Computed values

## amorphous InGaZnO4 (cooled at 3 K/ps), O atom (neighbours Ga at 1.85 Å (which has 4 O), In at 2.12 Å (6 O), Zn at 2.13 Å (4 O), In at 2.52 Å (6 O)), defect-free, quenched sample 8, 1 eV broadening, energy scale calibrated to ZnO's measured peak
LAK with a full core hole on r2SCAN geometries results
remark: not checked against measurements; a learned potential made the glass
peak cross-section of the O K-edge absorption (1st of 3 peaks): 0.91 Mb
peak cross-section of the O K-edge absorption (2nd of 3 peaks): 0.93 Mb
peak cross-section of the O K-edge absorption (3rd of 3 peaks): 0.89 Mb